First-principles data

scheelite-type NaO4I (I41/a) (-1% biaxial strain in the (001) plane) was studied in PBEsol, where its strain normal to the (001) plane equals 0.790 %.

TaNb9 (P4/mmm) (+2% biaxial strain in the (001) plane) was studied in r²SCAN, where its strain normal to the (001) plane equals -2.316 %.

CeRu2As2 (I4/mmm) (+1% (001) biaxial strain) was studied in PBEsol, where its strain normal to the (001) plane equals -0.931 %.

Within r2SCAN+D3(BJ), Ca3Fe2O5Br2 (I4/mmm) (-1.5% (001) biaxial strain) is found to have a strain normal to the (001) plane of 1.499 %.

Y2AgCd (P4/mmm) (+2.4% (001) biaxial strain) was studied in r²SCAN, where its strain normal to the (001) plane equals -2.262 %.

Within r²SCAN, ordered La2Ni3AuSi0.5Ge3.5 (I-42m) (+1% (001) biaxial strain) is found to have a strain normal to the (001) plane of -1.002 %.

alpha-TeO2 (+1% (001) biaxial strain) was studied in HSE06, where its strain normal to the (001) plane equals -0.135 %.

Within rVV10, C17H15NO4 (P1) (+1% (001) biaxial strain) is found to have a strain normal to the (001) plane of -1.385 %.

Within PBEsol, Mn3Ir (I4/mmm) (+2.4% biaxial strain in the (001) plane) is found to have a strain normal to the (001) plane of -2.247 %.

MnNi5Fe2 (I4/mmm) (-2% (001) biaxial strain) was studied in PBEsol, where its strain normal to the (001) plane equals 2.041 %.

Within r²SCAN, Ti4RuFe3 (I4/mmm) (-2.25% biaxial strain in the (001) plane) is found to have a strain normal to the (001) plane of 1.212 %.

Within r²SCAN, K3Mg2F7 (I4/mmm) (-2% (001) biaxial strain) is found to have a strain normal to the (001) plane of 1.228 %.